| Compound | Space group | Functional | Bandgap (r2SCAN, SOC included) [eV] | experiment |
|---|---|---|---|---|
| CsAg2Sc3Se6 | No. 12 | r²SCAN + spin-orbit coupling | 1.20 | - |
| C7H7MgNO6 | C2/c | r²SCAN + spin-orbit coupling | 3.80 | - |
| AlN | R3m | r²SCAN + spin-orbit coupling | 4.47 | AlN (wurtzite, P63mc): band gap 6.3 eV (298 K) |
| C5H6AgNO3 | P21 | r²SCAN + spin-orbit coupling | 3.59 | - |